low-density amorphous InGaZnO4 (5.53 g/cm³), In atom (bonded to 5 O; 3.95 Å from the defect) at interstitial H (charge +1; as a hydroxyl; nearest metals Ga at 2.3 Å, Ga at 2.3 Å, Zn at 2.5 Å, In at 2.9 Å and In at 3.0 Å); DFT (r2SCAN) (remark: not checked against measurements; a learned potential made the glass; includes a lasting rearrangement of the glass; without the cell's charged background, about 0.2 eV higher per unit of positive charge; with the core hole its sign may differ); initial-state indium 1s core-electron binding energy minus its mean value in the film without defects -0.18 eV; In 1s binding energy shift in the initial-state approximation, relative to the same atom without the defect -0.04 eV